DFT-LDA predicts that orthorhombic ScTiN2 in Pmmn (ε_[010] = -1%, uniaxial) has a density of states within about 0.2 eV of the Fermi energy of 0.296 states/eV per atom. MACE-MPA-0 (machine-learned potential) predicts that cubic ordered NaBr0.75Cl0.25 in Pm-3m (+2% equibiaxial strain in (001)) has a strain energy per atom of 2.703 meV per atom and a mean in-plane normal stress in the tension-positive convention of 0.765 GPa. DFT (PBEsol) predicts that tetragonal AgScF4 in P4/mmm (pressure: 8 GPa) has a cell length a of 3.824 Å, a length of lattice vector c of 6.210 Å, a mass per unit volume of 4.184 g/cm^3, an average nearest-neighbor distance of 2.099 Å, a distance from fluorine to the closest atom in its first coordination shell of 1.912 Å and a d_max from F to its first coordination shell of 1.962 Å. DFT (PBEsol) predicts that SrBa2F6 in P-3m1 (+1.12% shear strain between [0001] and [11-20]) has a strain energy per atom of 0.201 meV per atom and a σ_shear of 0.322 GPa.